First-principles data

Co4 Fe2 In1 Sb1 (space group R-3m, No. 166), Sn_In center, 1 in 4 | PBE | total magnetization of the cell: 45.5 μB | maximum local spin moment: 2.946 μB
Ag1 Hf2 Ir1 Sn2 (space group R3m, No. 160), vanadium-on-Hf substitution (4-fold site), 1 in 8 | LDA (remark: doubtful) | total magnetization of the cell: 1.001 μB | maximum local spin moment: 1.242 μB
Cd3S2Te (space group P3m1), neutral Cd vacancy (next to 1 S and 3 Te), under -3% of biaxial strain in the (0001) plane (on the ordered crystal's own axes), 24-atom cell | LDA (remark: doubtful) | total magnetization of the cell: 0.127 μB | maximum local spin moment: 0.018 μB
ordered Ge0.5Si2.5N4 (space group I-4, No. 82), neutral Va_Si center (site 1 of 2), 28-atom cell | r2SCAN | total magnetization of the cell: 4 μB | maximum local spin moment: 0.541 μB
8H-carborundum (space group P63mc, No. 186), P_C center (site 2 of 4), 12.5% P | PBEsol (remark: doubtful) | total magnetization of the cell: 0.199 μB | maximum local spin moment: 0.015 μB
Ta2O5 (space group Cmmm), N substituting for O (site 3 of 3), 20% N | LDA (remark: doubtful) | total magnetization of the cell: 0.143 μB | maximum local spin moment: 0.038 μB
Zr3SiO8 (space group P-43m), neutral Zr vacancy, 48-atom cell | r²SCAN+rVV10 | total magnetization of the cell: 4 μB | maximum local spin moment: 0.656 μB
ordered WS1.75Se0.25 (space group P3m1, No. 156), neutral Va_W center (site 4 of 4), 48-atom cell | r²SCAN+rVV10 (remark: doubtful: the moment doesn't fit the electron count, so bands are partly filled on this k-mesh) | total magnetization of the cell: 0.536 μB | maximum local spin moment: 0.097 μB
C6 Pb1 Si5 (space group P3m1, No. 156), Al_Si center (site 3 of 5), 1 in 15 | revPBE (remark: doubtful) | total magnetization of the cell: 0.269 μB | maximum local spin moment: 0.026 μB
Ba2 La1 O6 Ta1 (space group Pm, No. 6), neutral Ta_i center, 30-atom cell | PBEsol | total magnetization of the cell: 1 μB | maximum local spin moment: 0.186 μB
hafnium disulphide, neutral Va_Hf center in a sheet, 36-atom cell | RPBE (remark: doubtful: the moment doesn't fit the electron count, so bands are partly filled on this k-mesh) | total magnetization of the cell: 2.999 μB | maximum local spin moment: 0.249 μB
ordered In0.75Ga0.25N (space group P3m1, No. 156), C_N center (site 2 of 4), 25% C | HSE06 (remark: doubtful) | total magnetization of the cell: 0.125 μB | maximum local spin moment: 0.068 μB